{"formula": "Tl4InBr5", "sg": "I4/m", "case": "(110) surface, 14.6 Å film", "xc": "vdW-DF2", "ionization energy [eV]": 5.30}
{"formula": "calcium rhodium nickel boride Ca2Rh4NiB4", "sg": "Fmmm", "case": "Hf(Ca), 1-in-8 replacement", "xc": "PET-MAD-S 1.6 (machine-learned potential)", "substitution energy [eV]": 0.42}
{"formula": "fluorite calcium difluoride", "case": "(311) face, slab thickness = 8.2 Å", "xc": "r²SCAN+rVV10", "ionization energy [eV]": 7.35, "lab value": "CaF2 (Fm-3m): ionisation energy = 11.96 eV (printed as work function, Fermi energy plus half the gap)"}
{"formula": "intermetallic Sr2ZnGa4Al3", "sg": "P-4m2", "case": "Al(Ga)^{0} (site 1 of 3), simulation box of 30 atoms", "xc": "r2SCAN", "average displacement of first-nearest-neighbor atoms away from the defect site [Å]": 0.026, "largest displacement magnitude among host-lattice atoms [Å]": 0.062}
{"formula": "intermetallic Hf6FeNi", "sg": "I4/mmm", "case": "(100) face, slab thickness = 11.2 Å", "xc": "vdW-DF3-opt1", "electronic DOS in a window of about ±0.2 eV centered on the Fermi energy [states/eV per atom]": 1.031}
{"formula": "intermetallic CaY2Zn2", "sg": "P4/mbm", "xc": "PET-OMAD-S (machine-learned potential)", "arithmetic mean of the Voigt and Reuss shear moduli [GPa]": 15.46, "E_Hill [GPa]": 41.73, "elastic stiffness coefficient c11 [GPa]": 60.82, "elastic stiffness coefficient c12 [GPa]": 36.17, "elastic stiffness coefficient c13 [GPa]": 40.49, "elastic stiffness coefficient c33 [GPa]": 59.80}
{"formula": "Hf2ZrC2N", "sg": "P3m1", "xc": "HSE06", "electronic DOS in a window of about ±0.4 eV centered on the Fermi energy [states/eV per atom]": 0.130}
{"formula": "yttrium palladium arsenide YPdAs", "sg": "Pnma", "case": "(100) face, slab thickness = 10.4 Å", "xc": "PBEsol", "workfunction [eV]": 2.56}